* Fd-3m Ge(110) on F-43m SiGe(110), fit 2: r²SCAN+rVV10 work of separation 2.24 J m⁻², shortest cross-interface distance d_min 2.42 angstrom, dipole-induced energy shift at the interface -0.08 eV
* BaZnOS (010) covered by TiSi (001): r²SCAN+rVV10 (remark: this method failed a lab check: work of separation) work of separation 0.68 J m⁻²
* Pm-3m MgAg(100) on F-43m GaSb(110): r²SCAN+rVV10 (remark: this method failed a lab check: work of separation) work of separation 1.22 J m⁻²
* P41212 SiO2(101) on R-3m Ba3As2O8(0001): r²SCAN+rVV10 work of separation 1.19 J m⁻², shortest film–substrate distance 1.60 angstrom, dipole-induced potential shift at the interface 3.78 eV